compound & system & functional & remark & ground-state partial charge on Rh from Bader analysis [e] & final-state Bader charge of Rh, including the core-hole charge [e] \\
\hline
clean Rh(111) & surface Rh atom (bonded to 9 Rh, and to S of the adsorbate; level with the adsorbate-free surface's top heavy atom) beside reacted SF6 (split into F3S (on Rh) and 3 × F (on Rh)), coverage 1.01 × 10¹⁴ cm⁻² & r2SCAN on r2SCAN+rVV10 geometries & other products may be lower & -0.02 & -0.14 \\